Calculated properties

Compound & Case & Theory & min. d(N–Ge), adsorbate N to surface Ge [Å] & Largest C-N bond length change, adsorbed minus free molecule [Å] & Largest C-H bond length change, adsorbed minus free molecule [Å] & Largest N-H bond length change, adsorbed minus free molecule [Å] \\
\hline
MeNH2 adsorbed on bare Ge(100), with buckled dimers (p(2×2)) & coverage 0.78 per nm², intact & r2SCAN+rVV10 & 2.09 & 0.016 & -0.009 & 0.006 \\